## SnVS2 [R-3m]
DFT (r2SCAN) results
d(log moment)/d(log volume): 0.75
bulk modulus −V(∂P/∂V): 60.7 GPa